Computed values

## scandium manganese carbide (ScMn₃C₂) [Amm2, #38]
DFT (r2SCAN) results
net magnetic moment μ: 1.1 μ_B/atom

## CoSbSe [Pmn2₁, #31]
DFT (r2SCAN) results
real part of the dielectric function at 633 nm: 18
imaginary part of the dielectric function at 633 nm: 23

## radium cobalt fluoride (Ra₂CoF₆) [I4/mmm, #139]
r2SCAN+U results
Co 3d electron count per atom (filled states): 7.2
occupied Co 3d band center relative to the valence band maximum: -2.21 eV
F 2p electron count per atom (filled states): 5.8
occupied F 2p band center relative to the valence band maximum: -3.19 eV

## Ta-Re-Tc compound Ta₆ReTc [I4/mmm, #139]
DFT (r2SCAN) results
unscreened plasma frequency: 6.30 eV
Fermi-surface rms average of vF: 6.71 ×10⁵ m/s
ρ0λ product: 8.85 ×10⁻¹⁶ Ω m²
ħω_p,min: 5.20 eV
largest principal plasma frequency: 6.78 eV
ρ × λ (best axis): 7.73 ×10⁻¹⁶ Ω m²

## Rh-Ir compound Rh₇Ir₃ [C2/m, #12]
DFT (r2SCAN) results
remark: metallic, and in good metals electrons carry most of the heat
B/G: 1.69
longitudinal sound velocity: 6.00 km s⁻¹
shear wave velocity: 3.45 km s⁻¹
mean sound speed: 3.83 km s⁻¹
θ_Debye: 475 K
minimum lattice contribution to the thermal conductivity: 1.2 W m⁻¹ K⁻¹

## yttrium scandium gold silicide (YScAu₂Si₂) [P3m1, #156]
DFT (r2SCAN) results
reflectivity at 450 nm: 52 %
reflectivity at 550 nm: 56 %
reflectivity at 633 nm: 59 %
reflectivity at 650 nm: 59 %

## Y4Co7Si6 [Im-3m]
DFT (r2SCAN) results
volume-specific absorption cross-section σ_abs/V of a small sphere in H₂O (400–700 nm): 17 μm²/μm³
volume-specific absorption cross-section σ_abs/V of a small sphere in H₂O (700–1350 nm): 4.3 μm²/μm³

## thallium manganese plutonium bromide (TlMnPuBr₆) [P3̄1c, #163]
hybrid DFT (HSE06) results
max. abs. magnetic moment per Pu atom (within atomic spheres): 4.79 μ_B
max. abs. magnetic moment per Mn atom (within atomic spheres): 4.56 μ_B

## copper gold silicide (CuAu₄Si) [P4/mmm, #123]
DFT (r2SCAN) results
principal component of the electric field gradient at the copper site: 0.43 ×10²¹ V/m²
Cu quadrupolar asymmetry parameter ηQ: 0.00
Cu quadrupolar coupling constant CQ (absolute value): 2.28 MHz
highest nuclear quadrupole resonance frequency of copper: 1.14 MHz
principal component of the electric field gradient at the silicon site: 0.28 ×10²¹ V/m²
Si quadrupolar asymmetry parameter ηQ: 0.00

## MgSnP14 [Pnma]
DFT (r2SCAN) results
m*h,b: 0.72 m_0
hole effective mass along the c axis: 1.8 m_0
hole eff. mass (a direction): 4.0 m_0

## NaCaVF6 [P42nm]
hybrid DFT (HSE06) results
calculated bandgap: 3.7 eV

## cesium thallium cerium fluoride (CsTl₂CeF₆) [P2₁/c, #14]
r2SCAN+U results
μ_Ce: 0.93 μ_B

## yttrium nickel germanide (Y₂Ni₃Ge₄) [Cmce, #64]
DFT (r2SCAN) results
lightness (L*): 76
CIE a*: 4
b*: 4
CIE 1976 a,b chroma: 6

## sodium terbium dysprosium sulfide (Na₃Tb₂DyS₆) [C2/m, #12]
DFT (r2SCAN) results
formation energy from the elements: -2.1 eV/atom

## La₂Ir₄As₃P [P4̄m2, #115]
DFT (r2SCAN) results
ε″ (interband, 0.5 eV): 41
ε″ (interband, 0.75 eV): 28
ε″ (interband, 1 eV): 16
ε″ (interband, 1.25 eV): 17
ε″ (interband, 1.5 eV): 17
ε″ (interband, 2 eV): 19

## silver tin selenide (Ag₂SnSe₃) [Cmc2₁, #36]
r2SCAN+rVV10 results
occupied Se 4p band center relative to the valence band maximum: -2.99 eV